crystal	space group	system	theory	remark	result	experiment
Fe3RuZn2Ge2	#107	-	GGA-PBE	-	volume 13 Å³/atom	-
zinc-blende GaN	F-43m	(110) surface, 7.9 Å film	GGA-PBEsol	-	surface energy 2.0 J/m2	-
AlCo	P-6m2	(11-20) surface, 5.4 Å film	GGA-PBE	-	calculated band gap 0.0 eV	bulk AlCo (Pm-3m): band gap = 0 eV (metallic, no gap)
Ba3ZrRu2O9	#194	Pb dopant on a Ba site (Pb_Ba) (site 1 of 2), 1 in every 6 substituted	GGA-PBE	-	density of states within about 0.4 eV of the Fermi level 0.406 states/eV per atom; spin polarisation near the Fermi level -22.11 %; net spin moment of the cell 3.675 μB; largest spin moment on one atom 0.645 μB	-
InGa2N3	#36	(100) face, 5.0 Å thin film	GLLB-SC	-	calculated smallest direct gap 2.884 eV	-
W3TaMo2B2P2	#6	-	LDA	doubtful: it includes the strain energy of another functional's geometry	energy of mixing from W3Mo3B2P2 and W3Ta3B2P2 in the Amm2 structure 8.199 meV/atom	-
C15 CaAl2	Fd-3m	Ga substituting for Al, 1 in 16	r²SCAN	-	lattice constant a 7.977 Å; mean distance from the doped site to its 6 nearest neighbours 2.832 Å; change in volume per atom -0.344 %	-
SnWO5	#6	vanadium dopant on a W site (site 1 of 2), 1 in every 4 substituted	vdW-DF-cx	doubtful: it includes the strain energy of another functional's geometry	substitution energy 0.9 eV	-
CdZn5Te6	P1	neutral Te vacancy (site 1 of 6), 24-atom cell, from the pure elements	r²SCAN+SOC	doubtful: it includes the strain energy of another functional's geometry	formation energy 3.3 eV	-
Cu6Br5Cl	#157	-	GGA-PBE	-	density 4.942 g/cm³; mean distance to the nearest neighbour 2.421 Å; lattice constant a 6.931 Å; lattice constant c 6.592 Å; mean distance from Cl to its 4 nearest neighbours 2.357 Å; mean distance from Br to its 4 nearest neighbours 2.479 Å	-
ordered CdSe0.5Te0.5	#156	neutral Se-on-Te antisite (Se_Te), supercell size: 36 atoms	GGA-PBEsol	-	calculated gap between filled and empty levels 0.149 eV	-
Hf2ZrS6	P-31m	sheet, 1 layer	HSE06@PBE	-	calculated smallest direct gap 2.747 eV	-
TaNbN	P4/nmm	(100) surface, 7.9 Å film	r²SCAN	-	density of states within about 0.2 eV of the Fermi level 0.669 states/eV per atom	-
cuprite Cu2O	-	(111) face, 7.5 Å thin film	GGA-PBE	-	electron affinity 4.3 eV	Cu2O (Pn-3m): electron affinity = 3.1 eV (approximate value)
V2CoNiSiGe	#24	-	RPBE	-	largest spin moment on one atom 0.423 μB	-
BiTeCl	#186	nanosheet, 1L nanosheet	r²SCAN	doubtful	ionization potential 6.1 eV	-